Computed values

Crystal  Space group  System  Theory  Remark  Result
reaction NiCp2* → Ni(cyclo[CCHCHCHCH])(Cp)* + H* on Ni/Si-terminated NiSi(111) precovered with 2.6 N(CH3)2 per nm²  -  1.54 nm² cell  r²SCAN+rVV10//rev-vdW-DF2  the same calculation in rev-vdW-DF2 missed its lab check on clean surfaces' barriers; any barrier to entering the layer is left out  energy of the transition state relative to the gas-phase reactant -0.37 eV
bare anatase TiO2(101)  -  reaction NH3 → NH2* + H* (dissociative adsorption), 1.16 nm² cell  r²SCAN+rVV10  -  calculated gap of the thin slab with its surface states (before the step) 2.89 eV; calculated gap of the thin slab with its surface states (at the transition state) 2.27 eV; calculated gap of the thin slab with its surface states (with the products adsorbed) 2.02 eV
alpha-quartz SiO2  P3221  Sn on Si's site next to interstitial Cu, charge +2, spin 1/2, about C1 symmetry, nucleus: O with 2 Si at 1.62 to 1.65 Å, 2.58 Å from the atom with the most spin  HSE  -  principal ¹⁷O hyperfine value (smallest in size) -6.17 MHz; principal ¹⁷O hyperfine value (middle in size) -6.28 MHz; principal ¹⁷O hyperfine value (largest in size) -13.2 MHz; core-polarization part of the isotropic ¹⁷O hyperfine coupling 1.42 MHz
2H-molybdenum disulfide  #194  substitutional O on the S site next to substitutional Ti on the Mo site, 2H polytype, at the measured lattice, charge 0, Cs symmetry, local vibrational mode: the highest of 4  RPBE  -  harmonic wavenumber 538 cm-1
amorphous In-Ga-Zn oxide (In:Ga:Zn = 5:1:6)  -  Zn atom (bonded to 4 O; 2.65 Å from the defect) at an O vacancy with one H 2.1 Å away (charge -1; as H on metal; the missing O was bonded to 2 In and 2 Zn; the metals nearest to the vacant site are In at 1.4 Å, Zn at 2.2 Å, Zn at 2.6 Å, Zn at 2.7 Å and In at 2.7 Å)  LAK on r²SCAN geometries  such values missed their lab check; a learned potential made the glass; the structure isn't a minimum in HSE06; it may ionize in a larger cell; metals trap two of the electrons, and in HSE06 such forms are almost never as stable as charge +1  quadrupole coupling C_Q of ⁶⁷Zn 21.2 MHz
clean β-Si3N4(0001) surface  -  C atom (bonded to 3 H and Pt; C-Pt 1.99 Å) of intact adsorbed Pt(MeCp)Me3, coverage 0.67 per nm²  r²SCAN ΔSCF on r²SCAN+rVV10 geometries  not checked against measurements; the surface is metastable, as it has a lower form; partly dissociated, with a bond stretched by over 18%; at best metastable, as a reacted form is lower  core-level C 1s binding-energy shift (relative to C bonded to 3 H and Pt in gaseous Pt(MeCp)Me3) 1.67 eV; initial-state part of the C 1s shift (relative to C bonded to 3 H and Pt in gaseous Pt(MeCp)Me3) 3.04 eV; final-state (screening) part of the C 1s shift (relative to C bonded to 3 H and Pt in gaseous Pt(MeCp)Me3) -1.37 eV
bixbyite indium oxide  #206  substitutional B on the O site, charge +5, B relaxed off the site, like an interstitial beside a vacancy, no free-carrier scattering  HSE06 (partly with r²SCAN force constants) + T-matrix and Boltzmann transport  the same calculation in r2SCAN missed its lab check on dopants that give free carriers; the defect's scattering is probably a little low  lattice thermal conductivity at 300 K (1e17 defects/cm³) 12.7 W/(m K); lattice thermal conductivity at 300 K (1e18 defects/cm³) 12.7 W/(m K); lattice thermal conductivity at 300 K (1e19 defects/cm³) 11.8 W/(m K); lattice thermal conductivity at 300 K (1e20 defects/cm³) 8.40 W/(m K)
hydroxylated monoclinic ZrO2(-111), with 4.5 bridging OH per nm²  -  surface O atom (bonded to H and Zr, and to Si of the adsorbate; 0.4 Å above the adsorbate-free surface's top heavy atom) beside intact adsorbed SiHCl3, coverage 0.75 per nm²  PBEsol ΔSCF on r²SCAN+rVV10 geometries  its lab check passed, but had no case like this; at best metastable, as a reacted form is lower; a bond of the surface opens  core-level O 1s binding energy (from the vacuum level of the adsorbate-free surface, calibrated to one measured line) 537.07 eV; core-level O 1s binding-energy shift (relative to the substrate's own line) 2.24 eV
HfF4 (100) with one HfF4 unit added  -  reaction HfI4* → HfI4(g) at the added Hf atom (originally bonded to 6 F), 1.52 nm² cell  r²SCAN+rVV10  not checked against measurements  desorption energy of the etch product 1.35 eV
α-Al2O3  R-3c  Ca on Al's site next to Hf on Al's site, charge -1, spin 1/2, about C3 symmetry, nucleus: Hf with 6 O at 2.06 to 2.13 Å, part of the defect and with the most spin  DD-PBE0 on HSE06 geometries  hardly checked against measurements for such a metal; the orbital term is left out, and may be large; the isotropic part lacks core polarization  isotropic ¹⁷⁷Hf hyperfine coupling a 35.4 MHz; axial ¹⁷⁷Hf hyperfine coupling b (A∥ = a + 2b) 11.3 MHz
P-4m2 InAlP2 doped with 1.4×10²¹ cm⁻³ Sn (12.5% of the In sites)  -  ordered alloy, periodic array of neutral dopants, at the undoped r2SCAN lattice, no spin-orbit coupling  LAK on r²SCAN geometries  not checked against measurements; its carriers are neither clearly free nor bound  share of the conduction band edge on Sn 11 %; spin splitting of the conduction band edge (minority minus majority) 0.047 eV
HCOOH(ads) → CHOH(ads) + O(ads) on the Pt(111) surface  -  -  harmonic transition-state theory on r²SCAN+rVV10//rev-vdW-DF2  the same calculation in rev-vdW-DF2 missed its lab check on barriers  log10 of the forward rate constant in s⁻¹ (200 °C) -3.2; log10 of the forward rate constant in s⁻¹ (300 °C) -0.6; log10 of the forward rate constant in s⁻¹ (400 °C) 1.2; log10 of the backward rate constant in s⁻¹ (300 °C, per site at unit coverages) 5.2; log10 of the reaction probability per collision from the gas (300 °C) -10.1
shorted FeCAP made of (001)-oriented Pca21 Hf0.5Zr0.5O2 and (100)-oriented, oxygen-terminated RuO2 electrodes  -  8 cation planes thick, ordered alloy, rutile RuO2 strained to fit the film, abrupt single-domain model, polarization counted from cubic fluorite, with 1/2 O removed and 1/2 F added for each outermost cation at its top interface, polarized toward the top interface  PBEsol on r²SCAN+rVV10 geometries  not checked against measurements; an electrode reconstructed; sensitive to spin in the reference capacitor; the reference film became distorted at an interface  shift of the top interface's electron barrier from the stoichiometric interface's 0.08 eV
homogeneous gas reaction in which RhH(PF3)3 oxidatively adds SiH2Cl2 to afford RhH(SiH2Cl)Cl(PF3)3  -  -  ωB97X-D3(BJ)  the path may end in a higher isomer of the product  Si-Cl distance (broken bond, in the product) 4.76 Å; Si-Cl Mayer bond order (broken bond, in the product) 0.07; Rh-Si distance (new bond in the product) 2.33 Å; Rh-Si Mayer bond order (new bond in the product) 0.91; Rh-Cl distance (new bond in the product) 2.43 Å; Rh-Cl Mayer bond order (new bond in the product) 0.79
clean AlAs(110) surface  -  reaction H2Se(g) → SeH* + H* (dissociative adsorption; SeH goes to the Al atom and H to the As atom) at two bonded surface atoms (bare Al and bare As), 1.36 nm² cell  r²SCAN+rVV10  -  zero-point correction to the activation barrier (from the adsorbed state) -0.07 eV; zero-point correction to the transition-state energy (relative to the separated reactants) -0.03 eV; zero-point correction to the adsorption energy before reaction 0.05 eV; zero-point correction to the reaction energy (from the separated reactants to the product) 0.05 eV
Ge(100)-2×1 covered by OH and H (one each per dimer), same-side OH arrangement along the dimer row  -  reaction O-H* + Si2Cl6 → O-Si(SiCl3)Cl2* + HCl (first ligand exchange; SiCl3 = trichlorosilyl), 1.28 nm² cell  transition-state theory on ωB97M-V//r²SCAN+rVV10 with a CCSD(T) cluster correction  r2SCAN+rVV10 missed its lab check on barriers; a barrierless path may exist; a lower path may exist  log10 of the rate of crossing the barrier in s⁻¹ (from the gas at 1 Torr, per free site, 200 °C) 3.9; log10 of the rate of crossing the barrier in s⁻¹ (from the gas at 1 Torr, per free site, 300 °C) 3.1; log10 of the rate of crossing the barrier in s⁻¹ (from the gas at 1 Torr, per free site, 400 °C) 2.6; log10 of the rate constant of crossing the barrier in s⁻¹ (from the adsorbed state, 100 °C) 7.0; log10 of the rate constant of crossing the barrier in s⁻¹ (from the adsorbed state, 200 °C) 8.1; log10 of the rate constant of crossing the barrier in s⁻¹ (from the adsorbed state, 300 °C) 8.8